* zinc-blende GaAs (F-43m), Ga on As's site next to N on As's site, charge -2, atom: As with 4 Ga at 2.42 to 2.57 Å, 3.9 Å from the defect: PBEsol ΔSCF on r2SCAN geometries (remark: such values missed their lab check; one k-point can split like atoms by about 0.3 eV) core-level As 3d binding-energy shift (relative to the perfect crystal) -0.58 eV